DFT (r2SCAN) gives a (110)-oriented surface of Hf₃MnIr₂ intermetallic in P4/mmm, No. 123 (9.2 Å slab) a mean nearest-neighbour distance of 2.732 Å, a z_max − z_min of the slab's atomic positions of 7.163 Å and a shortest interatomic distance of 2.648 Å. DFT (PBEsol) gives a (112̄0)-oriented surface of SrAuBi intermetallic in P6₃mc, No. 186 (12.1 Å slab) a mean nearest-neighbour distance of 2.948 Å, a z_max − z_min of the slab's atomic positions of 10.18 Å and a shortest interatomic distance of 2.836 Å. DFT (r2SCAN) gives a (110)-oriented surface of TiNi₃Zn₂ intermetallic in P4/mmm, No. 123 (5.8 Å slab) a mean nearest-neighbour distance of 2.444 Å, a z_max − z_min of the slab's atomic positions of 4.398 Å and a shortest interatomic distance of 2.389 Å. DFT (r2SCAN) gives a (112̄0)-oriented surface of PdAuIn intermetallic in R3̄m, No. 166 (8.8 Å slab) a mean nearest-neighbour distance of 2.702 Å, a z_max − z_min of the slab's atomic positions of 7.126 Å and a shortest interatomic distance of 2.645 Å. DFT (r2SCAN) predicts that a (010)-oriented surface of Zr₂Ti₃RuN₆ (zirconium titanium ruthenium nitride) in C2/m, No. 12 (13.8 Å slab) has a mean nearest-neighbour distance of 2.102 Å, a z_max − z_min of the slab's atomic positions of 12.22 Å and a shortest interatomic distance of 1.971 Å. DFT (r2SCAN) gives the (101) surface of WGe2 in I4/mmm (6.1 Å film) a mean nearest-neighbour distance of 2.637 Å, a z_max − z_min of the slab's atomic positions of 5.072 Å and a shortest interatomic distance of 2.618 Å. hybrid DFT (HSE06) predicts that a (001)-oriented surface of LiBeN (lithium beryllium nitride) in P2₁/c, No. 14 (4.7 Å slab) has a mean nearest-neighbour distance of 1.638 Å, a z_max − z_min of the slab's atomic positions of 4.251 Å and a shortest interatomic distance of 1.476 Å. DFT (r2SCAN) gives the (010) surface of ZrTaC2 in Pmmn (9.1 Å film) a mean nearest-neighbour distance of 2.199 Å, a z_max − z_min of the slab's atomic positions of 6.944 Å and a shortest interatomic distance of 2.070 Å.